First-principles data

Calculations on sodium incorporated on the germanium sublattice in stannite-type copper zinc germanium selenide (1 out of 4) with HSE06 (remark: doubtful: a missing or small moment may come from starting with too little spin, or none) yield a theoretical E_gap (HOMO-LUMO) of 0.000 eV.

With r2SCAN0, we obtain for a neutral Hg-on-Cd antisite in CdHg3S2Te2 (R3m) (32-atom cell) a theoretical E_gap (HOMO-LUMO) of 0.073 eV.

With r2SCAN+D3(BJ), we obtain for arsenic incorporated on the sulfur sublattice (site 2 of 4) in HfTiS2Se2 (P3m1, No. 156) (1 out of 12) a theoretical E_gap (HOMO-LUMO) of 0.000 eV.

Calculations on a neutral Sr vacancy in Ba2SrNBi (P4/mmm) (30-atom cell) with HSE06 (remark: doubtful: the moment doesn't fit the electron count, so bands are partly filled on this k-mesh) yield a theoretical E_gap (HOMO-LUMO) of 0.000 eV, a net spin magnetic moment per cell of 1.5 μ_B and a largest on-site spin moment of 0.286 μ_B.

Calculations on Co2S25 (P1, No. 1) (intermediate pair) with HSE06 yield a theoretical E_gap (HOMO-LUMO) of 1.101 eV.

Calculations on ordered In0.875Ga0.125As (I-4m2, No. 119) with PBEsol yield a theoretical E_gap (HOMO-LUMO) of 0.021 eV.

Calculations on Cl substituting for N in AgBC4N4 (P-43m) (1 in 16) with MGGAC yield a theoretical E_gap (HOMO-LUMO) of 1.809 eV.

With SCAN+rVV10, we obtain for Sr2Au2PAs (P-6m2) a theoretical E_gap (HOMO-LUMO) of 0.000 eV.